HSE06 run on O8SrV3(001) surface (C2/m, no. 12), top layer a half layer of Sr, then O, from the bulk band edges finished: electron affinity χ = 3.19 eV
r2SCAN run on Al2F2GeO4(110) surface (Pnma, no. 62), top layer a half layer of O, then Al, O, O, GeF2, AlO, AlO, GeF2, O, O, Al and 2 O, from the bulk band edges finished: electron affinity χ = 3.09 eV
r2SCAN run on yttrium pentaphosphide (YP5) (P2_1/m, no. 11), (10-1) surface, top layer 2 P, then YP2, from the bulk band edges finished: electron affinity χ = 5.30 eV
HSE06 run on BaAg2SnTeSe3 (P1), (-111) surface, ending in Se over Se and AgSn, from the bulk band edges finished: electron affinity χ = 4.03 eV
HSE06 run on AgAl2CuO4(10-10) surface (P-6m2, no. 187), top layer CuO2, then 2 Al, from the bulk band edges finished: electron affinity χ = 3.44 eV
r2SCAN run on ordered Sr0.5Ca0.5O2(100) surface (C2/m, no. 12), top layer O, then O and SrCa, from the bulk band edges finished: electron affinity χ = 1.79 eV
HSE06 run on Cr4GeS8(111) surface (F-43m, no. 216), top layer Ge, then 4 S, from the bulk band edges finished: electron affinity χ = 6.16 eV
HSE06 run on ordered Mg0.125Zn0.875O(010) surface (Cm, no. 8), top layer Zn4O4, then MgZn3O4, from the bulk band edges finished: electron affinity χ = 4.31 eV
HSE06 run on strontium orthoplumbate (Sr2PbO4) (Pbam, no. 55), (101) surface, top layer O, then O, from the bulk band edges finished: electron affinity χ = 2.70 eV
HSE06 run on BaMo2TeO9 (P21), (001) surface, ending in Ba over O, from the bulk band edges finished: electron affinity χ = 2.38 eV
r2SCAN run on Cu4O3 (I41/amd), (100) surface, ending in half a plane of Cu over Cu2O3, from the bulk band edges finished: electron affinity χ = 4.81 eV
HSE06 run on half-Heusler TiCoAs (F-43m), (111) surface, ending in As over Co, from the bulk band edges finished: electron affinity χ = 3.93 eV
HSE06 run on Cu2GdO4(111) surface (C2/c, no. 15), top layer O, then O and GdO, from the bulk band edges finished: electron affinity χ = 4.35 eV
r2SCAN run on 6H-perovskite Ba3BiO9Ru2(010) surface, top layer a half layer of Ba2Bi2, then O, from the bulk band edges finished: electron affinity χ = 2.34 eV
r2SCAN run on InTaF6 (Fm-3m), (100) surface, ending in F over InTaF4, from the bulk band edges finished: electron affinity χ = 3.17 eV
HSE06 run on orthorhombic calcium stannate(001) surface, top layer 2 O, then O, from the bulk band edges finished: electron affinity χ = 3.30 eV